{"compound": "wurtzite GaN", "space_group": "P63mc", "system": "Ca on Ga's site next to interstitial F, charge -2, Cs symmetry, local vibrational mode: the highest of 8 found about its light atoms, mostly of atoms other than the defect's F", "method": "r²SCAN", "remark": "further local modes may be missing", "isotope shift of the harmonic wavenumber (¹⁵N in place of ¹⁴N at an N 2.40 Å from the defect's F) [cm-1]": -10.0}
{"compound": "w-AlN", "system": "complex of a B-for-Al substitution and a Zr-for-Al substitution (BAl–ZrAl), charge +1, C1 symmetry, local vibrational mode: the 2nd highest of 3 found about its light atoms, mostly of atoms other than the defect's B, in a phonon gap", "method": "r²SCAN", "remark": "its lab check passed, but had no case like this; the structure may be metastable in r2SCAN; the defect has a further local mode, which wasn't calculated", "isotope shift of the harmonic wavenumber (¹⁰B in place of ¹¹B at the defect's B) [cm-1]": 1.1}